[a collision-limit estimate on CCSD(T)//PBE0-D3(BJ)] the gas-phase reaction AlEt3(PMe3) → AlEt3 + PMe3 (remark: not checked against measurements): upper bound on log10(k∞/s⁻¹) at 200 °C = 8.5, upper bound on log10(k∞/s⁻¹) at 300 °C = 10.3, upper bound on log10(k∞/s⁻¹) at 400 °C = 11.5
[HSE06 ΔSCF on r²SCAN+rVV10 geometries] α-cristobalite SiO2(101) surface with 4.9 single silanol groups per nm², O atom (in C2H7HfO3Zn; bonded to Zn and Hf; accepting an H bond from O) of the adsorbed product of the step Hf-O-H* + ZnEt2 → Hf-O-ZnEt* + C2H6 (earlier: HfCl4 binds at O-H and loses Cl as HCl, then H2O replaces the grafted group's Cl with OH, releasing HCl (three times)), at a coverage of 0.61/nm² (remark: not checked against measurements; the product may have lower forms): O 1s CLS relative to O coordinated to 2 H in an isolated H2O molecule = -3.99 eV
[transition-state theory on r²SCAN+rVV10] amorphous TiO2 with 4.1 OH per nm², reaction MoCl5 → MoCl4* + Cl* at a full inhibitor layer of butanethiol (bound by BuSH + OH* → C4H9S* + H2O; 2.7 per nm²), 1.46 nm² cell, gas at 10 Pa (remark: not checked against measurements; from a constrained structure, not a true saddle; one patch of a glass that a learned potential made; with estimated vibrations): log10(A / s⁻¹) for the reaction from the adsorbed state at 400 °C = 13.2, log10 k_fwd (k_fwd in s⁻¹, adsorbed reactant) at 400 °C = 5.6
[LAK on r²SCAN geometries] amorphous indium-zinc oxide (1:1 In:Zn), In atom (neighbours O at 2.10, 2.16, 2.17, 2.20 and 2.21 Å; nearest metal Zn at 3.05 Å; 2.19 Å from the defect) at an O vacancy (charge +1; the missing O was bonded to 3 In; nearest metals In at 2.2 Å, In at 2.2 Å, In at 2.4 Å, Zn at 3.2 Å and Zn at 3.4 Å) (remark: not checked against measurements; a learned potential made the glass; it may ionize in a larger cell; the isotropic part lacks core polarization; this form is never the stable one in HSE06): ¹¹⁵In hyperfine tensor average (Axx + Ayy + Azz)/3 = 920 MHz, principal value of A(¹¹⁵In) with the smallest magnitude = 884 MHz, principal value of A(¹¹⁵In) with the second-largest magnitude = 885 MHz, ¹¹⁵In A-tensor principal value (largest by absolute value) = 990 MHz
[HISS] monoclinic HfO2, Mo at the Hf position (MoHf), μ_tot(q = +1) = 1 μB, μ_tot(q = 0) = 2 μB (remark: this method missed its lab check): (+1/0) charge transition level above the VBM = 2.87 eV, (+1/0) charge transition level below the CBM = 3.70 eV
[r²SCAN with semicore states] amorphous gallium-zinc oxide (2:1 Ga:Zn), O atom (bonded to 3 Ga at 1.88 to 1.92 Å), melt-quench model no. 2, without defects (remark: such values missed their lab check; a learned potential made the glass): electric quadrupole coupling constant C_Q of the O-17 nucleus = 6.20 MHz
[r2SCAN] non-crystalline InGaZnO4, O atom (bonded to 4 In at 2.10 to 2.39 Å), melt-quench model no. 2, without defects (remark: such values missed their lab check; a learned potential made the glass): electric quadrupole coupling constant C_Q of the O-17 nucleus = -2.32 MHz, asymmetry ηQ of the quadrupole coupling tensor = 0.62
[r²SCAN + Boltzmann transport with a constant mean free path] A15 Nb3Al [Pm-3n], r2SCAN structure (remark: this method missed its lab check; the lattice has imaginary phonons at 295 K in one or more functionals): low-field ordinary Hall constant at 295 K (positive if hole-like) = -1.40 ×10⁻¹⁰ m³/C